formula & space group & case & functional & lattice constant a [Å] & lattice constant c [Å] & mean distance from the doped site to its 10 nearest neighbours [Å] & change in volume per atom [%] \\
\hline
NbGe2 & P3212 & Cd substituting for Ge, 1 in 18 & DFT-r2SCAN & 4.997 & 6.823 & 2.850 & 1.318 \\